Computed values

[r2SCAN+rVV10] K4BaI6 [R-3c], (01-12) surface: surface energy per unit area = 0.2 J/m2
[r²SCAN] orthorhombic SnGa4O7 (100) [Pmn21]: surface energy per unit area = 0.8 J/m2
[r²SCAN] monoclinic palladium pyrophosphate (Pd2P2O7) [C2/c], (20-1) facet: surface energy per unit area = 0.8 J/m2
[r²SCAN] orthorhombic AuPr2P3 (111) [Pnma] (remark: perhaps lowered by a distortion): surface energy per unit area = 0.9 J/m2
[r²SCAN] orthorhombic NiMoB2 (113) [Pnma], NSP calculation: surface energy per unit area = 2.7 J/m2
[r2SCAN+U] triclinic Mo7Ca8Ba8TeF56 (10-1) [P1]: surface energy per unit area = 0.5 J/m2
[r2SCAN+U] β-vanadium oxysulfate (101): surface energy per unit area = 0.4 J/m2
[r²SCAN] orthorhombic LaRbSiS4 (100) [Pnma]: surface energy per unit area = 0.2 J/m2
[r²SCAN] monoclinic PdNdNaO3 (001) [C2/m]: surface energy per unit area = 0.5 J/m2
[r²SCAN] cubic TiCa6O8 (311) [Fm-3m]: surface energy per unit area = 1.4 J/m2
[r2SCAN+rVV10] Ca2Fe7O11 [C2/m], (101) surface: surface energy per unit area = 1.8 J/m2
[r²SCAN] RhPt3Si8 [Pm-3m], (221) surface: surface energy per unit area = 1.1 J/m2
[r²SCAN] tetragonal In2SbAs (112) [P-4m2]: surface energy per unit area = 0.6 J/m2
[r²SCAN] rhombohedral Mg2LuSbO6 (10-17) [R3] (remark: may be polar): surface energy per unit area = 1.7 J/m2
[r²SCAN] CdAlSbSe [R3m], (01-18) surface: surface energy per unit area = 0.5 J/m2
[r2SCAN+U] orthorhombic AlFeLi2O4 (332) [C2221] (remark: may be polar): surface energy per unit area = 1.4 J/m2
[r2SCAN+rVV10] cubic SiAs4Te8 (311) [F-43m]: surface energy per unit area = 0.3 J/m2
[r2SCAN+rVV10] monoclinic Bi8Ga15CuP8 (201) [C2]: surface energy per unit area = 0.7 J/m2
[r2SCAN+rVV10] Li6Ba2Mg [C2/m], (11-2) surface: surface energy per unit area = 0.5 J/m2
[r²SCAN] tetragonal TaHfSe (001) [P4/nmm]: surface energy per unit area = 0.1 J/m2
[r²SCAN] monoclinic GaFeMn4 (20-1) [Cm]: surface energy per unit area = 1.8 J/m2
[r²SCAN] orthorhombic IrMg2O4 (001) [C2221]: surface energy per unit area = 1.5 J/m2
[r²SCAN] tetragonal Ta2Ca3O8 (100) [I41/a]: surface energy per unit area = 0.9 J/m2
[r2SCAN+rVV10] KNa3Ga4Te6 [C2/m], (110) surface: surface energy per unit area = 0.5 J/m2